Computed values

With r2SCAN with semicore states, we obtain for the 24 Ga atoms in amorphous Ga-Zn-O with Ga:Zn = 1:2 (defect-free quenched configuration #2) (remark: such values missed their lab check; a learned potential made the glass) a mean size of the quadrupole coupling C_Q of ⁷¹Ga (over all) of 18.5 MHz and a mean size of the quadrupole coupling C_Q of ⁷¹Ga (over the 22 bonded to 4 O) of 18.3 MHz. With DFT-r2SCAN, we obtain for the 48 Ga atoms in amorphous In-Ga-O with In:Ga = 1:2 (defect-free quenched configuration #1) (remark: such values missed their lab check; a learned potential made the glass) a mean size of the quadrupole coupling C_Q of ⁷¹Ga (over all) of 17.3 MHz, a mean size of the quadrupole coupling C_Q of ⁷¹Ga (over the 18 bonded to 4 O) of 16.1 MHz, a mean size of the quadrupole coupling C_Q of ⁷¹Ga (over the 27 bonded to 5 O) of 17.4 MHz and a mean size of the quadrupole coupling C_Q of ⁷¹Ga (over the 3 bonded to 6 O) of 23.3 MHz. With HSE06 on r2SCAN geometries, we obtain for the 48 Ga atoms in a-In–Ga–Zn–O with cation ratio In:Ga:Zn = 1:4:1 (defect-free quenched configuration #2) (remark: such values missed their lab check; a learned potential made the glass) a mean size of the quadrupole coupling C_Q of ⁷¹Ga (over all) of 16.6 MHz, a mean size of the quadrupole coupling C_Q of ⁷¹Ga (over the 28 bonded to 4 O) of 17.8 MHz, a mean size of the quadrupole coupling C_Q of ⁷¹Ga (over the 16 bonded to 5 O) of 15.1 MHz and a mean size of the quadrupole coupling C_Q of ⁷¹Ga (over the 4 bonded to 6 O) of 13.5 MHz. With HSE06 on r2SCAN geometries, we obtain for the 24 Ga atoms in amorphous InGaZnO4 quenched at 3 K/ps (defect-free quenched configuration #5) (remark: such values missed their lab check; a learned potential made the glass) a mean size of the quadrupole coupling C_Q of ⁷¹Ga (over all) of 16.2 MHz, a mean size of the quadrupole coupling C_Q of ⁷¹Ga (over the 19 bonded to 4 O) of 17.0 MHz and a mean size of the quadrupole coupling C_Q of ⁷¹Ga (over the 4 bonded to 5 O) of 14.8 MHz. With LAK on r2SCAN geometries, we obtain for the 60 Ga atoms in amorphous In-Ga-O with In:Ga = 1:5 (defect-free quenched configuration #2) (remark: such values missed their lab check; a learned potential made the glass) a mean size of the quadrupole coupling C_Q of ⁷¹Ga (over all) of 16.2 MHz, a mean size of the quadrupole coupling C_Q of ⁷¹Ga (over the 34 bonded to 4 O) of 15.9 MHz, a mean size of the quadrupole coupling C_Q of ⁷¹Ga (over the 20 bonded to 5 O) of 18.1 MHz and a mean size of the quadrupole coupling C_Q of ⁷¹Ga (over the 6 bonded to 6 O) of 12.0 MHz. Calculations on the 6 Ga atoms in amorphous In-Ga-Zn oxide (In:Ga:Zn = 10:1:1) (defect-free, quenched sample 3) with LAK on r2SCAN geometries (remark: such values missed their lab check; a learned potential made the glass) yield a mean size of the quadrupole coupling C_Q of ⁷¹Ga (over all) of 11.9 MHz and a mean size of the quadrupole coupling C_Q of ⁷¹Ga (over the 3 bonded to 5 O) of 11.0 MHz. With LAK on r2SCAN geometries, we obtain for the 18 Ga atoms in amorphous In-Ga-O with In:Ga = 3:1 (defect-free quenched configuration #4) (remark: such values missed their lab check; a learned potential made the glass) a mean size of the quadrupole coupling C_Q of ⁷¹Ga (over all) of 15.3 MHz, a mean size of the quadrupole coupling C_Q of ⁷¹Ga (over the 10 bonded to 4 O) of 15.3 MHz and a mean size of the quadrupole coupling C_Q of ⁷¹Ga (over the 7 bonded to 5 O) of 16.4 MHz. With DFT-r2SCAN, we obtain for the 12 Ga atoms in a-In–Ga–Zn–O with cation ratio In:Ga:Zn = 1:1:4 (defect-free quenched configuration #2) (remark: such values missed their lab check; a learned potential made the glass) a mean size of the quadrupole coupling C_Q of ⁷¹Ga (over all) of 15.2 MHz and a mean size of the quadrupole coupling C_Q of ⁷¹Ga (over the 11 bonded to 4 O) of 14.9 MHz. Calculations on the 14 Ga atoms in a-In–Ga–Zn–O with cation ratio In:Ga:Zn = 2:1:2 (defect-free quenched configuration #2) with LAK on r2SCAN geometries (remark: such values missed their lab check; a learned potential made the glass) yield a mean size of the quadrupole coupling C_Q of ⁷¹Ga (over all) of 17.3 MHz, a mean size of the quadrupole coupling C_Q of ⁷¹Ga (over the 7 bonded to 4 O) of 15.5 MHz and a mean size of the quadrupole coupling C_Q of ⁷¹Ga (over the 7 bonded to 5 O) of 19.0 MHz. With LAK on r2SCAN geometries, we obtain for the 36 Ga atoms in amorphous In-Ga-Zn oxide (In:Ga:Zn = 1:2:1) (defect-free, quenched sample 2) (remark: such values missed their lab check; a learned potential made the glass) a mean size of the quadrupole coupling C_Q of ⁷¹Ga (over all) of 15.6 MHz, a mean size of the quadrupole coupling C_Q of ⁷¹Ga (over the 24 bonded to 4 O) of 15.3 MHz and a mean size of the quadrupole coupling C_Q of ⁷¹Ga (over the 12 bonded to 5 O) of 16.1 MHz. With r2SCAN with semicore states, we obtain for the 12 Ga atoms in a-In–Ga–Zn–O with cation ratio In:Ga:Zn = 4:1:1 (defect-free quenched configuration #3) (remark: such values missed their lab check; a learned potential made the glass) a mean size of the quadrupole coupling C_Q of ⁷¹Ga (over all) of 14.9 MHz, a mean size of the quadrupole coupling C_Q of ⁷¹Ga (over the 7 bonded to 4 O) of 17.3 MHz and a mean size of the quadrupole coupling C_Q of ⁷¹Ga (over the 4 bonded to 5 O) of 12.2 MHz. With HSE06 on r2SCAN geometries, we obtain for the 12 Ga atoms in amorphous Ga-Zn-O with Ga:Zn = 1:5 (defect-free quenched configuration #2) (remark: such values missed their lab check; a learned potential made the glass) a mean size of the quadrupole coupling C_Q of ⁷¹Ga (over all) of 18.6 MHz. With r2SCAN with semicore states, we obtain for the 14 Ga atoms in a-In–Ga–Zn–O with cation ratio In:Ga:Zn = 3:1:1 (defect-free quenched configuration #3) (remark: such values missed their lab check; a learned potential made the glass) a mean size of the quadrupole coupling C_Q of ⁷¹Ga (over all) of 18.2 MHz and a mean size of the quadrupole coupling C_Q of ⁷¹Ga (over the 12 bonded to 4 O) of 18.8 MHz. Calculations on the 18 Ga atoms in a-In–Ga–Zn–O with cation ratio In:Ga:Zn = 1:1:2 (defect-free quenched configuration #2) with r2SCAN with semicore states (remark: such values missed their lab check; a learned potential made the glass) yield a mean size of the quadrupole coupling C_Q of ⁷¹Ga (over all) of 17.0 MHz and a mean size of the quadrupole coupling C_Q of ⁷¹Ga (over the 16 bonded to 4 O) of 17.7 MHz. With HSE06 on r2SCAN geometries, we obtain for the 28 Ga atoms in a-In–Ga–Zn–O with cation ratio In:Ga:Zn = 2:2:1 (defect-free quenched configuration #2) (remark: such values missed their lab check; a learned potential made the glass) a mean size of the quadrupole coupling C_Q of ⁷¹Ga (over all) of 16.4 MHz, a mean size of the quadrupole coupling C_Q of ⁷¹Ga (over the 21 bonded to 4 O) of 17.3 MHz and a mean size of the quadrupole coupling C_Q of ⁷¹Ga (over the 7 bonded to 5 O) of 13.6 MHz. With r2SCAN with semicore states, we obtain for the 16 Ga atoms in amorphous In-Ga-Zn oxide (In:Ga:Zn = 4:2:3) (defect-free, quenched sample 2) (remark: such values missed their lab check; a learned potential made the glass) a mean size of the quadrupole coupling C_Q of ⁷¹Ga (over all) of 16.7 MHz, a mean size of the quadrupole coupling C_Q of ⁷¹Ga (over the 12 bonded to 4 O) of 16.2 MHz and a mean size of the quadrupole coupling C_Q of ⁷¹Ga (over the 4 bonded to 5 O) of 18.0 MHz.